DFT results

Calculations on a single Hf adatom on bare CoSi2(111), ending in a Si-Co-Si trilayer with r2SCAN+rVV10 yield a minimum adatom–Si distance in the ground-state adsorption geometry of 2.56 Å, an adatom z coordinate at its ground-state site, with the clean surface's topmost atom at z = 0 of 1.06 Å, a Bader charge at the most stable site of 1.46 e and a magnitude of the adatom's Hirshfeld magnetic moment (spin only) at the lowest-energy site of 0.00 μB. With r2SCAN+rVV10, we obtain for a single Co adatom on Al(111) with Si in a quarter of its top layer (remark: the adatom is metastable, as it's lower once it enters or rearranges the surface; it's partly embedded in the top layer; the added element's arrangement is assumed) a minimum adatom–Si distance in the ground-state adsorption geometry of 2.11 Å, an adatom z coordinate at its ground-state site, with the clean surface's topmost atom at z = 0 of 0.64 Å and a magnitude of the adatom's Hirshfeld magnetic moment (spin only) at the lowest-energy site of 0.00 μB.